DFT results

* intermetallic MgLa$_{2}$Au$_{3}$Ga$_{4}$ (space group P$\bar{4}$m2), V$_\text{Ga}^{0}$ center (site 3 of 3), 30 atoms per supercell: BEEF-vdW N(E) within ~0.4 eV of E$_{F}$ 0.560 states/eV per atom
* VNi6Si (space group P4/mmm): PBEsol N(E) within ~0.4 eV of E$_{F}$ 0.838 states/eV per atom
* intermetallic Sr$_{2}$Au$_{3}$AgGa$_{4}$ (space group C222), In$_\text{Au}$ center (5-fold site), site fraction 1/9: PBEsol N(E) within ~0.4 eV of E$_{F}$ 0.431 states/eV per atom
* intermetallic SrPd$_{4}$In (space group F$\bar{4}$3m), K$_\text{Sr}$ center, 25% K-doped: r2SCAN (remark: doubtful) N(E) within ~0.4 eV of E$_{F}$ 0.442 states/eV per atom
* Ti3Rh2Pt2 (space group C2/m), Al substituting for Pt, 1 in 8: BEEF-vdW N(E) within ~0.4 eV of E$_{F}$ 0.916 states/eV per atom
* intermetallic VPd$_{9}$Zn$_{2}$ (space group P4/mmm), neutral vanadium antisite on the Zn site, 48 atoms per supercell: r2SCAN+SOC N(E) within ~0.4 eV of E$_{F}$ 0.788 states/eV per atom
* Ba2ScPd4Sb3 (space group P-4m2), neutral Ba vacancy, 30-atom cell: PBEsol N(E) within ~0.4 eV of E$_{F}$ 0.570 states/eV per atom
* intermetallic ScTaAl$_{4}$ (space group F$\bar{4}$3m), V$_\text{Sc}^{0}$ center, 24 atoms per supercell: r2SCAN N(E) within ~0.4 eV of E$_{F}$ 0.397 states/eV per atom
* intermetallic MnFe$_{6}$Pt$_{3}$Ni$_{4}$ (space group P4mm): HSE06 N(E) within ~0.4 eV of E$_{F}$ 0.433 states/eV per atom, spin polarisation of the electronic states near the Fermi level -48.38 %, largest on-site spin moment 4.041 Bohr magnetons
* nickel tin selenide Ni$_{6}$SnSe$_{2}$ (space group Cm), Bi$_\text{Sn}$ center, site fraction 1/4: HSE06 N(E) within ~0.4 eV of E$_{F}$ 0.411 states/eV per atom
* magnesium nickel antimonide MgNi$_{2}$Sb (space group Fm$\bar{3}$m), Ag$_\text{Ni}$ center, site fraction 1/16: r2SCAN+rVV10 N(E) within ~0.4 eV of E$_{F}$ 0.421 states/eV per atom
* TaZnAl2 (space group P4/mmm), neutral Ta-on-Zn antisite, 32-atom cell: r2SCAN+SOC N(E) within ~0.4 eV of E$_{F}$ 0.368 states/eV per atom